First-principles data

- C14H16CdN10O8 (space group P-1): r2SCAN+rVV10 number of electrons in occupied 4d states per Cd atom 10, occupied Cd 4d band centre relative to the VBM -6.00 eV, number of electrons in occupied 2p states per C atom 2.6, occupied C 2p band centre relative to the VBM -5.06 eV, number of electrons in occupied 2p states per O atom 4.9, occupied O 2p band centre relative to the VBM -3.45 eV
- CrAcGeO6 (space group P-31c): r2SCAN+U shifted to the HSE06 gap ordinary-ray index of refraction at a wavelength of 589 nm 2.44, n_c(589 nm) 2.40
- RhPd3Te6 (space group R3): r2SCAN wavelength of the reflectance dip 650 nm, reflectivity at the dip 56 %
- Pd5Sr6 (space group Immm): r2SCAN bare intraband plasma frequency ħω_p 2.34 eV, minimum unscreened ħω_p over polarizations 2.20 eV, lowest volume plasmon energy E_p 9.59 eV, localized surface plasmon resonance quality factor −ε_1/ε_2 at 633 nm 0.49, percentage of solar radiation absorbed by an opaque slab 42 %, VLT (10 nm film) 40 %